Computed values

* ZrMoN [#156]: r2SCAN meta-GGA elastic constant C13 140.2 GPa, elastic constant C33 411.6 GPa, elastic constant C44 85.30 GPa, Drude plasma energy ħω_p averaged over directions 4.514 eV, unscreened plasma energy in the basal plane 4.385 eV, c-axis Drude plasma frequency 4.761 eV
* TaSiC2 [P-4m2]: r2SCAN meta-GGA elastic constant C13 144.6 GPa, elastic constant C33 343.1 GPa, elastic constant C44 77.37 GPa, VRH Poisson's ratio 0.347, longitudinal sound speed in the polycrystalline material 6.162 km/s, aggregate shear-wave velocity VS 2.979 km/s
* B2AsSb [R3m], -3% uniaxial strain along [0001]: GGA-PBEsol elastic constant C13 54.12 GPa, elastic constant C33 314.0 GPa, elastic constant C44 99.05 GPa, strain-induced change in total energy 12.90 meV/atom, σ (uniaxial, tension positive) -8.778 GPa, VRH Poisson's ratio 0.185
* ZrTiSi [#160]: GGA-PBEsol elastic constant C13 88.92 GPa, elastic constant C33 168.4 GPa, elastic constant C44 81.63 GPa, VRH Poisson's ratio 0.354
* MoTaC2 [#164]: GGA-PBEsol elastic constant C13 255.5 GPa, elastic constant C33 673.5 GPa, elastic constant C44 234.2 GPa, Drude plasma energy ħω_p averaged over directions 4.961 eV, unscreened plasma energy in the basal plane 5.057 eV, c-axis Drude plasma frequency 4.764 eV
* TaRuCo2 [#123]: GGA-PBEsol elastic constant C13 205.7 GPa, elastic constant C33 409.1 GPa, elastic constant C44 188.9 GPa, VRH Poisson's ratio 0.288, longitudinal sound speed in the polycrystalline material 5.947 km/s, aggregate shear-wave velocity VS 3.244 km/s
* SrAlGeH [P3m1], +1% biaxial strain in the (0001) plane: GGA-PBEsol elastic constant C13 21.04 GPa, elastic constant C33 57.15 GPa, elastic constant C44 42.39 GPa, strain-induced change in total energy 1.867 meV/atom, mean in-plane stress σ∥ (positive = tensile) 1.586 GPa, VRH Poisson's ratio 0.170
* RuIr [P-3m1]: GGA-PBEsol elastic constant C13 218.8 GPa, elastic constant C33 710.2 GPa, elastic constant C44 128.5 GPa, VRH Poisson's ratio 0.291, longitudinal sound speed in the polycrystalline material 5.870 km/s, aggregate shear-wave velocity VS 3.188 km/s
* AuCuIn2 [#164]: GGA-PBEsol elastic constant C13 73.11 GPa, elastic constant C33 146.7 GPa, elastic constant C44 37.05 GPa, Drude plasma energy ħω_p averaged over directions 8.133 eV, unscreened plasma energy in the basal plane 8.359 eV, c-axis Drude plasma frequency 7.663 eV
* TaNbC2 [P-6m2]: r2SCAN meta-GGA elastic constant C13 136.3 GPa, elastic constant C33 749.6 GPa, elastic constant C44 52.31 GPa, Drude plasma energy ħω_p averaged over directions 5.292 eV, unscreened plasma energy in the basal plane 5.730 eV, c-axis Drude plasma frequency 4.284 eV
* CaCN2 (calcium carbodiimide) [#166], at 2 gigapascals: GGA-PBEsol elastic constant C13 66.47 GPa, elastic constant C33 230.9 GPa, elastic constant C44 2.76 GPa, VRH Poisson's ratio 0.412
* NiCuAl2 [P4/mmm]: DFT-LDA elastic constant C13 150.3 GPa, elastic constant C33 209.0 GPa, elastic constant C44 133.9 GPa, VRH Poisson's ratio 0.301, longitudinal sound speed in the polycrystalline material 6.713 km/s, aggregate shear-wave velocity VS 3.581 km/s
* Ga3P2As [#119]: GGA-PBEsol elastic constant C13 56.04 GPa, elastic constant C33 125.1 GPa, elastic constant C44 62.51 GPa, VRH Poisson's ratio 0.241, theoretical Vickers hardness (Hv, empirical model) 7.488 GPa, longitudinal sound speed in the polycrystalline material 5.636 km/s
* NbIr [P4/mmm]: GGA-PBEsol elastic constant C13 205.9 GPa, elastic constant C33 471.6 GPa, elastic constant C44 147.6 GPa, Drude plasma energy ħω_p averaged over directions 7.934 eV, unscreened plasma energy in the basal plane 7.984 eV, c-axis Drude plasma frequency 7.832 eV
* Ga2AlP2N [#119]: DFT-LDA elastic constant C13 88.91 GPa, elastic constant C33 164.2 GPa, elastic constant C44 69.31 GPa, VRH Poisson's ratio 0.287, theoretical Vickers hardness (Hv, empirical model) 8.676 GPa, longitudinal sound speed in the polycrystalline material 6.938 km/s
* ScGaAl2N4 [R3m]: GGA-PBEsol elastic constant C13 87.82 GPa, elastic constant C33 544.1 GPa, elastic constant C44 133.2 GPa, VRH Poisson's ratio 0.229, longitudinal sound speed in the polycrystalline material 9.473 km/s, aggregate shear-wave velocity VS 5.618 km/s
* BeZnS2 [#156]: GGA-PBEsol elastic constant C13 45.96 GPa, elastic constant C33 192.4 GPa, elastic constant C44 38.01 GPa, VRH Poisson's ratio 0.279, longitudinal sound speed in the polycrystalline material 6.484 km/s, aggregate shear-wave velocity VS 3.591 km/s
* MgZnSe2 [P3m1]: DFT-LDA elastic constant C13 40.16 GPa, elastic constant C33 105.4 GPa, elastic constant C44 16.13 GPa, VRH Poisson's ratio 0.347, longitudinal sound speed in the polycrystalline material 4.448 km/s, aggregate shear-wave velocity VS 2.155 km/s
* Mo2AsP [#187]: r2SCAN meta-GGA elastic constant C13 150.5 GPa, elastic constant C33 457.5 GPa, elastic constant C44 165.7 GPa, Drude plasma energy ħω_p averaged over directions 5.249 eV, unscreened plasma energy in the basal plane 4.883 eV, c-axis Drude plasma frequency 5.914 eV
* In2SeS [#160]: rev-vdW-DF2 elastic constant C13 12.42 GPa, elastic constant C33 33.55 GPa, elastic constant C44 10.35 GPa, VRH Poisson's ratio 0.261
* HfZrBSi [P4/mmm]: r2SCAN meta-GGA elastic constant C13 43.28 GPa, elastic constant C33 325.7 GPa, elastic constant C44 48.24 GPa, VRH Poisson's ratio 0.270, longitudinal sound speed in the polycrystalline material 5.595 km/s, aggregate shear-wave velocity VS 3.143 km/s
* TaGeC2 [#160]: GGA-PBEsol elastic constant C13 87.78 GPa, elastic constant C33 358.4 GPa, elastic constant C44 47.87 GPa, Drude plasma energy ħω_p averaged over directions 4.133 eV, unscreened plasma energy in the basal plane 3.899 eV, c-axis Drude plasma frequency 4.566 eV
* WSiC2 [#156]: GGA-PBEsol elastic constant C13 130.5 GPa, elastic constant C33 495.0 GPa, elastic constant C44 72.35 GPa, Drude plasma energy ħω_p averaged over directions 3.830 eV, unscreened plasma energy in the basal plane 3.763 eV, c-axis Drude plasma frequency 3.959 eV
* L10 PtCd: GGA-PBEsol elastic constant C13 149.5 GPa, elastic constant C33 219.1 GPa, elastic constant C44 76.14 GPa, VRH Poisson's ratio 0.348, longitudinal sound speed in the polycrystalline material 4.014 km/s, aggregate shear-wave velocity VS 1.937 km/s